Computed values

crystal & space group & system & functional & result \\
\hline
CaMgCu & P21/c & In substituting for Mg, 1 in 8 & HSE06 & density of states within about 0.4 eV of the Fermi energy 0.457 states/eV per atom \\
Fr4RbBr5 & Immm & - & PBEsol & formation energy -1.82 eV atom⁻¹ \\
Al$_{6}$N$_{5}$P & P31m, trigonal & C-for-P substitution, 1 in 6 & r2SCAN+D3(BJ)-ATM & net spin magnetization integrated over the cell 1 μ_B; highest spin magnetic moment among all atomic sites 0.336 μ_B \\
InSb$_{3}$S$_{2}$Te$_{4}$ & P1, triclinic & 2D slab, 2 layers & rVV10 & ⟨d$_{NN}$⟩ 2.750 Å; thickness between the outermost atoms 17.59 Å; average interlayer distance d 10.03 Å \\